Computed values

1. Lu4NO3 (Pm-3m): DFT-PBEsol (remark: without LO-TO splitting) highest Γ-point phonon frequency 438 cm^-1
2. D1a MoNi$_4$: DFT (LDA) DOS near E$_F$ (about ±0.2 eV) 0.986 states/eV per atom